First-principles data

Mn diffusion in bulk hcp Ru by r²SCAN (remark: this method missed its lab check) -> energy of the substitutional Mn above the most stable state of Mn there 0.00 eV, energy of the pair of substitutional Mn and a vacancy on Ru sites above the most stable state of Mn there 2.76 eV
Mn diffusion along the Σ7 (111) twist grain boundary in fcc Cu by r²SCAN (remark: this method missed its lab check) -> energy of the substitutional Mn above the most stable state of Mn there 0.00 eV, energy of the pair of substitutional Mn and a vacancy on Cu sites above the most stable state of Mn there 0.16 eV